Computed values

Crystal  Space group  System  Theory  Remark  Isotropic ⁶⁹Ga hyperfine coupling a [MHz]  Axial ⁶⁹Ga hyperfine coupling b (A∥ = a + 2b) [MHz]
wurtzite GaN  P63mc  substitutional palladium impurity at the gallium site, charge 0, spin 3/2, about C3v symmetry, nucleus: Ga with 4 N at 1.93 to 1.95 Å, 3.21 Å from the atom with the most spin, mean of 6 alike  PBEsol on HSE06 geometries  the isotropic part lacks core polarization  -3.76  -0.97